Compound & Space group & Method & Computed energy gap [eV] \\
\hline
GdScS$_{2}$I$_{2}$ & Pmm2 & HSE06 & 2.91 \\